Computed values

(101) surface of α-cristobalite SiO$_2$ with 4.9 Q³ silanols/nm², band of the symmetric Mo-Cl stretch of Cl bonded to Mo (one mode per cell) at the reacting site before the step O-MoCl4* + AlEt3 → O-MoEtCl3* + AlEt2Cl (earlier: MoCl5 binds at O-H and loses Cl as HCl), lateral cell size 1.6 nm² by r²SCAN+rVV10 (remark: not checked against measurements) → out-of-plane IR intensity per cell 20 km/mol